DFT results

- TaWN2 [Pmm2], F substituting for N (next to 4 Ta and 2 W), 25% F: DFT (PBEsol) density of states within about 0.4 eV of the Fermi level 0.502 states/eV per atom
- Sn3SeTe2 [P-3m1], P substituting for Se, under -0.75% of biaxial strain in the (0001) plane ({111} on the underlying cubic axes), 1 in 4: DFT (PBEsol) substitution energy 1.0 eV
- zinc titanium oxide ZnTiO3 [P-1], substitutional magnesium on the zinc site (Mg_Zn), site fraction 1/6: DFT (PBEsol) calculated widest gap near the Fermi level 3.121 eV, calculated gap between filled and empty levels 3.121 eV; vs measured: undoped ZnTiO3 (R-3): band gap = 3.06 eV
- ordered Hf0.5Ti0.5Se2, substitutional chlorine on the selenium site (Cl_Se) (next to 2 Hf and 1 Ti) in a sheet, 4.17% Cl substitution: DFT (PBE) height between the outermost atoms 3.251 Å, mean distance from the doped site to its 3 nearest neighbours 2.679 Å, change in area per atom 0.105 %
- ordered Hf0.4Zr0.6S2 [C2/m], 2D form, 1L: vdW-DF-cx electron affinity 5.2 eV
- BrCl2K3 [Immm]: DFT (PBE) calculated band gap 4.6 eV
- 2H-CSi, (10-10) facet, film thickness: 5.4 Å, termination: H: r2SCAN+rVV10 ionization energy 5.3 eV
- GeO4Ti [Cmmm], (0 1 0) facet, slab thickness = 6.4 Å: DFT (PBEsol) surface energy 0.8 J/m2